Calculated properties

a single Zr adatom at a close-packed step of Au(100) by transition-state theory on PBEsol (remark: the same calculation in r2SCAN+rVV10 missed its lab check on barriers; the adatom is metastable, as it's lower once it enters or rearranges the surface; the prefactor is assumed, and may be tenfold off) → single-path hop rate of a step-attached adatom along the step foot at 25 °C 100000 s⁻¹, single-path hop rate of a step-attached adatom along the step foot at 100 °C 4.6e+06 s⁻¹, single-path hop rate of a step-attached adatom along the step foot at 250 °C 3.9e+08 s⁻¹, single-path hop rate of a step-attached adatom along the step foot at 400 °C 5e+09 s⁻¹
α-aluminum(III) oxide (R-3c), interstitial H atom adjacent to Zn at the Al position, N↑ − N↓ equivalent to 0 μB at q = 0 and 1 μB at q = -1, higher-lying local minimum at q = 0 by HISS (remark: one charge is never the lowest (negative U); one vibration describes it poorly; such values missed their lab check) → S (q = 0, from the q = -1 geometry) 25, accepting-mode phonon energy ħΩ for charge state 0, along the 0/-1 configuration coordinate 197 meV, accepting-mode phonon energy ħΩ for charge state -1, along the 0/-1 configuration coordinate 57 meV
reaction of Ta(NH2)I4 with NH3 to form Ta(NH2)2I3 and HI in the gas phase by ωB97M-V//ωB97X-D3(BJ) → ratio of the Eckart tunneling-corrected to the uncorrected rate constant for the highest TS at 100 °C 1.2, ratio of the Eckart tunneling-corrected to the uncorrected rate constant for the highest TS at 200 °C 1.1, ratio of the Eckart tunneling-corrected to the uncorrected rate constant for the highest TS at 300 °C 1.1, ratio of the Eckart tunneling-corrected to the uncorrected rate constant for the highest TS at 400 °C 1.1
regular Si-Si bond plus Cl near the Si4O5N2-on-Si(001) interface, located in Si, interface 1 at a distance of 1.0 Å by DFT (r2SCAN) (remark: one site in one model; the defect moves or rebonds away from this site; its rebonding leaves an atom further out short of a bond; not checked against measurements) → binding energy E_b referenced to an isolated Cl atom, positive for a bound state, with the defect charge unchanged at 0 1.72 eV
a (110) superlattice of perovskite BaTiO3 and BaZrO3, 3 and 1 cation planes in turn, stress-free, space group Pmm2, pseudocubic axes a ≤ b by DFT (PBEsol) (remark: the same calculation in r2SCAN+rVV10 missed its lab check; the cell is polar, so this may be a frozen ferroelectric's response) → a-axis soft-mode frequency 81 cm^-1, ω_soft (E ∥ b) 81 cm^-1, soft-mode frequency along the c axis 142 cm^-1, soft-mode fraction of the ionic dielectric tensor component ε_ion,aa 0.11, Δε_soft/ε_ion along b 0.11, c-axis soft-mode contribution normalized to the c-axis ionic dielectric constant 0.38
amorphous indium-zinc oxide (1:2 In:Zn), O atom (bonded to 2 In and 2 Zn; 3.17 Å from the defect) at an O vacancy with one H 2.6 Å away (charge -1; as H on metal; the missing O was bonded to 2 In and 1 Zn; the metals nearest to the vacant site are Zn at 1.7 Å, In at 1.7 Å, In at 1.9 Å, In at 3.2 Å and Zn at 3.7 Å) by HSE06 on r2SCAN geometries (remark: such values missed their lab check; a learned potential made the glass; metals trap two of the electrons, and in HSE06 such forms are almost never as stable as charge +1; the sign means little, as η is near 1) → ¹⁷O quadrupolar coupling constant C_Q 0.98 MHz
bare Mo(110) surface, surface Mo atom (bonded to 10 Mo, and to O, W and Cl of the adsorbate; level with the adsorbate-free surface's top heavy atom; one of 2 alike) beside intact adsorbed WOCl4, surface coverage 0.89 nm⁻² by r2SCAN ΔSCF on r2SCAN+rVV10 geometries (remark: its lab check passed, but had no case like this; partly dissociated, with a bond stretched by over 18%; at best metastable, as a reacted form is lower) → Mo 3d5/2 binding energy (referenced to the Fermi level, calibrated to one measured line) 227.85 eV, binding energy offset of the molybdenum 3d5/2 photoemission peak from the substrate's own peak -0.04 eV, Mo 3d5/2 initial-state shift vs. the substrate line -0.05 eV, final-state relaxation term in BE(Mo 3d5/2) − BE(substrate Mo 3d5/2) 0.01 eV
the gas-phase dissociative ionization e⁻ + C5Me5H → C10H15 (SMILES [CH2]C1=C(C)C(C)C(C)=C1C) + H⁺ + 2 e⁻, parent molecule: pentamethylcyclopentadiene by CCSD(T)//ωB97X-D3(BJ) → minimum energy thermochemically required for the reaction at 0 K 17.26 eV
wurtzite AlN (P63mc), B on Al's site next to Zr on Al's site, in its lowest form at each charge by hybrid DFT (HSE06) (remark: not checked against measurements) → relaxation volume for q = -1, E_F at the VBM 4.6 Å3, relaxation volume for q = -1, E_F at the CBM -2.4 Å3, linear strain dependence of the formation energy under in-plane biaxial tension on (001), defect charge -1, Fermi level pinned at the valence band edge -269 meV/%, lowest slope of formation energy vs. tensile strain among defect orientations, uniaxial stress along [100], charge -1, Fermi level at the valence band maximum -142 meV/%, max. dE_f/dε over orientations (uniaxial stress ∥ [100], tensile ε > 0, q = -1, E_F = E_VBM) -3 meV/%
Si replacing Al at the θ-CuAl2(001)/WC-type TaN(0001) coincidence interface (Al-terminated CuAl2, Ta-terminated TaN), substitution at the most compressed Al site, coverage one solute per 1.08 nm², 3 and 15 surface cells matched, relative rotation 15°, TaN strained 0.1% and -3.7% by DFT (r2SCAN) (remark: not checked against measurements; an idealized interface, with no sites tried inside the TaN) → segregation energy relative to a substitutional site in bulk CuAl2 (negative = favorable segregation) -0.09 eV
product complex of the gas-phase protolysis Sc(Me-amd)3 + H2O2 → Sc(Me-amd)2(OOH) + HMe-amd, singlet; HMe-amd: N,N'-dimethylacetamidine, Me-amd: N,N'-dimethylacetamidinate by ωB97X-D3(BJ) → r(Sc–N) of the scissile bond 2.27 Å, scandium-nitrogen bond order from Mayer analysis for the bond that the reaction breaks 0.39, r(H–O) of the scissile bond 1.77 Å, hydrogen-oxygen bond order from Mayer analysis for the bond that the reaction breaks 0.11, r(Sc–O) for the bond made in the reaction 2.05 Å, Sc-O MBO (bond formed on reaction) 1.02
TiN (Fm-3m), Hf migration by the vacancy mechanism, on Ti's site, paired with a vacancy of Ti by PBEsol on r2SCAN geometries (remark: the same calculation in r2SCAN missed its lab check) → activation energy of diffusion at a fixed vacancy concentration 4.63 eV
the aqueous cleavage of the Si-N bond of Si(NHSiH3)(NH2)2-NH2 (a cluster model of silicon nitride) by HF with HCl, 3 further explicit waters, etchant at 1 mol/L, its parts already together, associative path by ωB97M-V/SMD//B3LYP-D4 (remark: this method missed its lab check; the change with temperature is unreliable; ωB97M-V's Si-N barriers are far below those from measured etch rates) → overall free-energy barrier ΔG‡ (80 °C, largest climb from the reactants or any earlier minimum) 29.4 kJ/mol, base-10 logarithm of the per-bond Eyring rate in s⁻¹ at 80 °C and a pre-associated etchant concentration of 1 mol L⁻¹ 8.5
the gas-phase ligand exchange HfCl4 + GeH4 → HfHCl3 + GeH3Cl by PW6B95-D3(BJ)//ωB97X-D3(BJ) (remark: not checked against measurements; the saddle lies below the separated products) → 298 K activation enthalpy for the singlet channel measured from the separated-reactant asymptote 132.6 kJ/mol
thermal atomic layer deposition of Ir on Ir(111) using Ir(CH2CHCH2)3, O2 and CH3OH, pulsed in that order, doses: 10 Pa for 2 s then 100 Pa for 10 s then 100 Pa for 10 s, with 5 s purges by a mean-field microkinetic model on optB88-vdW//rev-vdW-DF2 (worse than guessing on published processes) (remark: this model missed its lab check; the precursor already loosens a ligand as it lands; the model has no sink for the precursor's carbon, so any that stays limits growth; self-limited growth, with solid C favoured) → net growth per cycle (GPC) of Ir at 100 °C 0.22 atoms/nm²
clean rutile SnO2(110), ordered monolayer of the sulfonic acid C8H18O3S (R-SO3H → RSO3* + H*, R = octyl, H* on a surface anion), molecular coverage 3.11 nm⁻², 2 per periodic cell by BEEF-vdW on rev-vdW-DF2 geometries (remark: not checked against measurements; sensitive to the slab's thickness) → reaction energy per molecule relative to the uncoated surface and gas-phase molecules (negative = favorable) -2.69 eV
amorphous indium-zinc oxide (5:1 In:Zn), O atom (bonded to 4 In; 2.32 Å from the defect) at an O vacancy (charge +2; the missing O was bonded to 4 In; nearest metals In at 1.8 Å, In at 2.4 Å, In at 2.9 Å, In at 3.0 Å and Zn at 3.2 Å) by HSE06 on r2SCAN geometries (remark: such values missed their lab check; a learned potential made the glass) → ¹⁷O quadrupolar coupling constant C_Q -3.44 MHz
CH2CCHNH2* → CH2CCHNH* + H* step on the (101) face of Al/Cu-terminated θ-CuAl2 by rev-vdW-DF2 → breaking N-H bond distance at the TS 1.52 Å, magnitude of the TS imaginary frequency with the slab atoms held fixed 1139 cm^-1, q_ads(TS), net Bader charge -1.84 e, zero-point vibrational energy correction to the forward reaction barrier -0.23 eV
diamond (carbon), substitutional Ir, charge 0, spin 1/2, about C3v symmetry, nucleus: C with 4 C at 1.51 to 1.55 Å, 3.83 Å from the atom with the most spin, mean of 3 alike by hybrid DFT (HSE06) → ¹³C Fermi contact term a 35.8 MHz, ¹³C anisotropic hyperfine parameter b (A∥ = a + 2b) 2.77 MHz, Voronoi spin population of the atom 0.025 electrons, PAW-sphere s spin population of the atom 0.005 electrons, atomic p spin population ρ_p (PAW sphere) 0.013 electrons
elementary step Ta(CH3)(NH3)Cl2(ad) → Ta(CH3)Cl2(ad) + NH3(ad) on ε-TaN(10-11) terminated by N atoms by r2SCAN+rVV10//rev-vdW-DF2 (remark: this method puts whole depositions too far uphill) → energy change of the surface reaction, each species adsorbed on its own -0.61 eV
vitreous In2O3, reaction In-O + CH3OH → In-OCH3 + H-O of one molecule with one In-O bond, lowest-lying among such bonds considered by rev-vdW-DF2 on r2SCAN+rVV10 geometries (remark: the same calculation in r2SCAN+rVV10 missed its lab check on reaction energies; a learned potential made the glass; the search is unsure in glasses with a metal; the attacked bond doesn't fully break) → overall reaction energy from the free gas molecule and guest-free glass to the product (negative if downhill) 1.12 eV
inward migration of N at the PtSi(011) surface with Si termination, b < a < c setting, 1.3 N/nm², from the most stable surface site to the most stable site within 2.37 Å of the surface by rev-vdW-DF2 (remark: not checked against measurements; metastable, as a structure with a displaced host atom lies lower; the saddle leads to a state with a displaced host atom; not the effective barrier, as the route passes a lower minimum that would trap the atom) → energy of the saddle point relative to the starting site, without zero-point energy 1.19 eV
gaseous TiCl4(OMe2), name: tetrachloro(dimethyl ether)titanium by G0W0@ωB97X-D3(BJ)//ωB97X-D3(BJ) (remark: not checked against measurements) → binding energy of occupied level 13, counted from the highest, with levels of like energy grouped 17.6 eV, binding energy of occupied level 14, counted from the highest, with levels of like energy grouped 22.4 eV, binding energy of occupied level 15, counted from the highest, with levels of like energy grouped 24.4 eV, binding energy of occupied level 16, counted from the highest, with levels of like energy grouped 24.6 eV, binding energy of occupied level 17, counted from the highest, with levels of like energy grouped 25.0 eV, binding energy of occupied level 18, counted from the highest, with levels of like energy grouped 33.2 eV
titanium disilicide (TiSi2) (Cmcm), V_Ti–P complex, P coordinated by 8 Si, vacancy formation energy included, P referenced to P2 gas and removed Ti to elemental Ti by RPBE on rescaled r2SCAN geometries (remark: not checked against measurements) → dissolution energy neglecting zero-point vibrations 3.37 eV, solution energy with zero-point vibrational energy (ZPVE) evaluated at the r2SCAN level 3.40 eV
4H-carborundum, interstitial C adjacent to Ga at the Si position, energetically preferred configuration in each charge state by hybrid DFT (HSE06) (remark: not checked against measurements) → thermodynamic transition level ε(0/-1) relative to the valence band maximum at a hydrostatic volumetric strain of -1.5% 2.021 eV, thermodynamic transition level ε(0/-1) relative to the valence band maximum at a hydrostatic volumetric strain of +1.5% 2.013 eV, ε(0/-1) − E_VBM at -2% biaxial (001) strain 1.858 eV, ε(0/-1) − E_VBM at +2% biaxial (001) strain 1.963 eV, thermodynamic transition level (0/-1) relative to the valence band maximum, uniaxial stress along [100] giving -1% strain, energetically preferred orientation 1.949 eV, thermodynamic transition level (0/-1) relative to the valence band maximum, uniaxial stress along [100] giving +1% strain, energetically preferred orientation 2.016 eV
amorphous In-Ga-Zn oxide (In:Ga:Zn = 5:1:6), In atom (bonded to 5 O; 2.68 Å from the defect) at interstitial H (charge -1; as a hydroxyl; nearest metals In at 2.7 Å, Zn at 2.7 Å, Ga at 2.8 Å, Zn at 2.8 Å and Zn at 3.3 Å) by DFT (r2SCAN) (remark: not checked against measurements; a learned potential made the glass; it may ionize in a larger cell; metals trap two of the electrons, and in HSE06 such forms are almost never as stable as charge +1; without the cell's charged background, about 0.2 eV higher per unit of positive charge; with the core hole its sign may differ) → In 1s binding energy shift in the initial-state approximation, relative to the In mean in the pristine film -0.07 eV, initial-state ΔBE(In 1s) vs. the same atom without the defect -0.18 eV
bilayer of GaSe-type GaInS2 (S-Ga-In-S from the bottom) sliding from AbbA BccB to AbbA CaaC stacking, stacking notation starts at the bottom, capitals mark anions by DFT (LDA) (remark: not checked against measurements; the LDA lacks long-range dispersion) → interlayer binding energy (in AbbA BccB stacking) 9.28 meV/Å²
amorphous oxide with a metal composition of In:Ga:Zn = 3:2:1, O atom (bonded to 3 In; 3.23 Å from the defect) at interstitial H (charge +1; as a hydroxyl; nearest metals Ga at 2.4 Å, Zn at 2.7 Å, In at 2.7 Å, Ga at 2.8 Å and In at 3.2 Å) by HSE06 on r2SCAN geometries (remark: such values missed their lab check; a learned potential made the glass) → ¹⁷O quadrupolar coupling constant C_Q 4.78 MHz
wurtzite indium mononitride (P63mc), Si at the In position, defects of charge +1 at 1 × 10²⁰ cm⁻³, no scattering by free electrons or holes by PBEsol (partly with r2SCAN force constants) + T-matrix and Boltzmann transport (remark: the same calculation in r2SCAN missed its lab check on dopants that give free carriers; the host's gap nearly or wholly closes in this functional) → average phonon-defect relaxation rate 1/τ at 0.5 THz, mass mismatch only 0.012 ns⁻¹, average phonon-defect relaxation rate 1/τ at 1 THz, mass mismatch only 0.18 ns⁻¹, average phonon-defect relaxation rate 1/τ at 1.5 THz, mass mismatch only 0.84 ns⁻¹, average phonon-defect relaxation rate 1/τ at 2 THz, mass mismatch only 2.5 ns⁻¹, average phonon-defect relaxation rate 1/τ at 3 THz, mass mismatch only 20 ns⁻¹, average phonon-defect relaxation rate 1/τ at 4 THz, mass mismatch only 50 ns⁻¹
amorphous InGaZnO4 with a surface OH density of 6.9 nm⁻², band of the bend of OH bonded to Ga (mixed with the rock of CH3 bonded to Si; one mode per cell) at the reacting site after the step O-H* + SiMe3(NMe2) → O-SiMe3* + HNMe2, simulation cell of 1.2 nm² by r2SCAN+rVV10 (remark: such values missed their lab check in r2SCAN+rVV10; one small patch, and a learned potential made the glass; the product may have lower forms) → harmonic frequency 843 cm^-1
β-gallium sesquioxide, interstitial H atom adjacent to a vacancy on the Ga sublattice, on Ga bonded to 4 O at 1.84 Å on average, magnetization 2 μB per cell at charge 0 and 1 μB per cell at charge -1, not the lowest-energy form at charge 0 by DFT (r2SCAN) (remark: one charge is never the lowest (negative U); the spin is unsure; the host also self-traps holes; from an extrapolated curve; such barriers missed their lab check, and real ones can be far lower) → classical barrier for hole capture at charge state -1 (configuration-coordinate diagram) 0.04 eV, Marcus barrier for hole capture in charge state -1 0.08 eV
substitutional Pd at the Mo site 2.4 Å below the Si-terminated (10-11) surface of hexagonal MoSi2 by r2SCAN+rVV10 on rescaled rev-vdW-DF2 geometries (remark: the same calculation in rev-vdW-DF2 missed its lab check on pure metals) → E_f(Pd_Mo) with respect to solid Pd and Mo 0.81 eV, impurity segregation energy, E(this site) − E(same site type 4.6 Å deep) -0.73 eV